Computed values

CoSn2 (I4/mcm) / rSCAN / density of states within about 0.2 eV of the Fermi level: 0.456 states/eV per atom
ScF3 (P63/mmc) / DFT (PBEsol) / formation energy: -3.7 eV per atom; vs lab value: ScF3 (ReO3 type, Pm-3m): formation enthalpy -1585.3 kJ/mol (298 K)